adsorbed Pt cluster of size n = 6 on an isolated MoS2 monolayer with a 1/16 fraction of S vacancies in its top S plane, no reaction with the surface; rev-vdW-DF2 (remark: the same calculation in r2SCAN+rVV10 missed its lab check; the flat form isn't level); energy of the heaped or upright form less the flat-lying form: -1.91 eV
a 6-atom Mn cluster on bare TiN(111), ending in Ti, unreacted with the surface; RPBE (remark: the same calculation in r2SCAN+rVV10 missed its lab check; a larger cell may hold a lower, longer shape; the slab's magnetism may be an artefact); energy of the heaped or upright form less the flat-lying form: 1.09 eV
supported Al_5 cluster on Ru(0001) with a quarter-monolayer (2×2) adlayer of hcp-site O, no reaction with the surface; RPBE (remark: the same calculation in r2SCAN+rVV10 missed its lab check; a larger cell may hold a lower, longer shape; rests on an intact structure that is metastable against reacting with the surface); energy of the heaped or upright form less the flat-lying form: 0.80 eV
Cu cluster of 5 atoms on β-Si3N4(10-10) carrying 4.5 NH2/nm² and 4.5 NH/nm², no reaction with the surface; PBEsol (remark: the same calculation in r2SCAN+rVV10 missed its lab check); energy of the heaped or upright form less the flat-lying form: -0.22 eV
Ta_4 on β-Mo2N-structured tetragonal W2N(001), bare surface, no reaction with the surface; RPBE (remark: the same calculation in r2SCAN+rVV10 missed its lab check; rests on an intact structure that is metastable against reacting with the surface; the surface is metastable, as it has a lower form); energy of the heaped or upright form less the flat-lying form: 2.19 eV
Au_6 cluster on α-cristobalite SiO2(101) functionalized with F at 4.9 per nm², no reaction with the surface; r²SCAN+rVV10 (remark: this method missed its lab check; the flat form isn't level); energy of the heaped or upright form less the flat-lying form: 0.04 eV
Pt_5 on clean TaC(100), no reaction with the surface; RPBE (remark: the same calculation in r2SCAN+rVV10 missed its lab check; a larger cell may hold a lower, longer shape); energy of the heaped or upright form less the flat-lying form: -0.47 eV
a 6-atom Mo cluster on Cu(100), unreacted with the surface; RPBE (remark: the same calculation in r2SCAN+rVV10 missed its lab check); energy of the heaped or upright form less the flat-lying form: 0.95 eV
graphene-supported Au_3 cluster, no reaction with the surface; r²SCAN+rVV10 (remark: this method missed its lab check); energy of the heaped or upright form less the flat-lying form: -0.40 eV
a 3-atom Pd cluster on monolayer WSe2, unreacted with the surface; PBEsol (remark: the same calculation in r2SCAN+rVV10 missed its lab check); energy of the heaped or upright form less the flat-lying form: 1.08 eV
Cu_2/c-TaN(100) (clean surface, distorted cubic substrate), no reaction with the surface; PBEsol (remark: the same calculation in r2SCAN+rVV10 missed its lab check; the heaped form may be barely stable, or a saddle; a soft, vacancy-free slab, unlike the real crystal); energy of the heaped or upright form less the flat-lying form: 0.92 eV
tantalum cluster (n = 4) on a bare monoclinic-phase HfO2(-111) substrate, no reaction with the surface; rev-vdW-DF2 (remark: the same calculation in r2SCAN+rVV10 missed its lab check); energy of the heaped or upright form less the flat-lying form: 0.14 eV
W_2 on clean GaN(10-10), no reaction with the surface; rev-vdW-DF2 (remark: the same calculation in r2SCAN+rVV10 missed its lab check; rests on an intact structure that is metastable against reacting with the surface); energy of the heaped or upright form less the flat-lying form: 2.38 eV
cluster of 4 Au atoms on the bare (0001) surface of α-Al2O3, no reaction with the surface; HSE06+D3(BJ)//r²SCAN+rVV10 (remark: the same calculation in r2SCAN+rVV10 missed its lab check; the flat form isn't level); energy of the heaped or upright form less the flat-lying form: 0.33 eV
Pd_4 supported on CH3-passivated Si(111), every top-layer Si atom capped by a single CH3, no reaction with the surface; r²SCAN+rVV10 (remark: this method missed its lab check; a much lower form may have been missed; rests on an intact structure that is metastable against reacting with the surface; the flat form isn't level); energy of the heaped or upright form less the flat-lying form: -1.44 eV
Ru_6 on clean AlN(10-10), no reaction with the surface; PBEsol (remark: the same calculation in r2SCAN+rVV10 missed its lab check; a larger cell may hold a lower, longer shape; the flat form isn't level); energy of the heaped or upright form less the flat-lying form: 0.30 eV
6-atom Bi cluster on the Mo(110) surface, no reaction with the surface; r²SCAN+rVV10 (remark: this method missed its lab check); energy of the heaped or upright form less the flat-lying form: 4.90 eV
W6 adsorbed on single-layer 1T-PtSe2, no reaction with the surface; r²SCAN+rVV10 (remark: this method missed its lab check; a larger cell may hold a lower, longer shape; rests on an intact structure that is metastable against reacting with the surface; the flat form isn't level); energy of the heaped or upright form less the flat-lying form: -3.25 eV
Rh_4 on one layer of hexagonal BN (h-BN), no reaction with the surface; rev-vdW-DF2 (remark: the same calculation in r2SCAN+rVV10 missed its lab check); energy of the heaped or upright form less the flat-lying form: -1.32 eV
5-atom Ta cluster on the Al(111) surface, no reaction with the surface; r²SCAN+rVV10 (remark: this method missed its lab check; a larger cell may hold a lower, longer shape; rests on an intact structure that is metastable against reacting with the surface); energy of the heaped or upright form less the flat-lying form: 0.05 eV
a 5-atom Mo cluster on bare MgO(100), unreacted with the surface; rev-vdW-DF2 (remark: the same calculation in r2SCAN+rVV10 missed its lab check; the program warned about an electronic state; the flat form isn't level); energy of the heaped or upright form less the flat-lying form: -0.79 eV